- Ca2MnVO6 (space group P2_1/m), (12-1) facet, 2 O termination above O: r2SCAN+U surface energy 0.92 J/m²
- Ta2FeB2 (space group P4/mbm), (100) facet, half a layer of Fe termination above B: r2SCAN surface energy 3.53 J/m²
- rocksalt scandium monoselenide (space group Fm-3m), (110) facet, ScSe termination above ScSe: r2SCAN surface energy 0.89 J/m²
- RuPSe (space group P2_1/c), (100) facet, Se termination above Ru: r2SCAN surface energy 0.54 J/m²
- BaCrF4 (space group I4/mcm), (101) surface, ending in half a plane of Cr over F: r2SCAN+U surface energy 0.59 J/m²
- Ce2CrN3 (space group Immm), (101) facet, Ce termination above N: r2SCAN surface energy 1.67 J/m²
- Ba2SnTe2S2 (space group P21/m), (100) surface, ending in Te over Te and Sn: r2SCAN+rVV10 surface energy 0.47 J/m²
- MgIn2N2 (space group R-3m), (10-11) surface, ending in In over N: r2SCAN surface energy 1.47 J/m²
- LaIr2GaP (space group P4/nmm), (100) facet, LaIr2GaP termination above LaIr2GaP: r2SCAN surface energy 1.12 J/m²
- CePdGa6 (space group P4/mmm), (102) facet, Ga termination above Ga and Ga: r2SCAN surface energy 0.94 J/m²
- C6H6Cl2FeN2S2 (space group C2/c), (001) facet, S termination above H: r2SCAN+rVV10 surface energy 0.15 J/m²
- iron pyroborate (space group P-1), (01-1) facet, O termination above Fe: r2SCAN+U surface energy 0.69 J/m²